{"formula": "Ba5Bi3O", "sg": "I4/mcm", "xc": "r2SCAN+rVV10", "ΔEf [eV per atom]": -1.6}
{"formula": "LaY7O12", "sg": "C2/c", "xc": "hybrid DFT (HSE06)", "computed smallest direct band-gap energy Eg,dir [eV]": 5.64}